Computed values

We ran r2SCAN+rVV10//rev-vdW-DF2 on the reaction NiCp(NO)(g) + 23/2 O3(g) → Ni(s) + 5 CO2(g) + 1/2 N2(g) + 23/2 O2(g) + 5/2 H2O(g) (remark: this method missed its lab check, putting depositions too far uphill) and found that its reaction energy (electronic) is -47.10 eV, its reaction free energy ΔG(T = 200 °C, p_i = 1 bar for each gas) is -51.68 eV, its reaction free energy ΔG(T = 300 °C, p_i = 1 bar for each gas) is -52.68 eV and its reaction free energy ΔG(T = 400 °C, p_i = 1 bar for each gas) is -53.66 eV.
We ran rev-vdW-DF2 on the reaction Cu(acac)2(g) + 2/3 NH3(g) → Cu(s) + 2 CH3CCH(g) + 2 CH2CO(g) + 1/3 N2(g) + 2 H2O(g) (acac: acetylacetonate) (remark: this method missed its lab check, putting depositions too far uphill) and found that its reaction energy (electronic) is 6.09 eV, its reaction free energy ΔG(T = 200 °C, p_i = 1 bar for each gas) is 1.90 eV, its reaction free energy ΔG(T = 300 °C, p_i = 1 bar for each gas) is 1.12 eV and its reaction free energy ΔG(T = 400 °C, p_i = 1 bar for each gas) is 0.36 eV.
We ran rev-vdW-DF2 on the reaction ZrCpCl3(g) + 11/2 SiHCl3(g) + 5/2 H2(g) → ZrSi2(s) + 7/2 SiCl4(g) + 5/2 C2H4(g) + 11/2 HCl(g) (remark: this method missed its lab check, putting depositions too far uphill) and found that its reaction energy (electronic) is 5.31 eV, its reaction free energy ΔG(T = 200 °C, p_i = 1 bar for each gas) is 4.04 eV, its reaction free energy ΔG(T = 300 °C, p_i = 1 bar for each gas) is 3.73 eV and its reaction free energy ΔG(T = 400 °C, p_i = 1 bar for each gas) is 3.43 eV.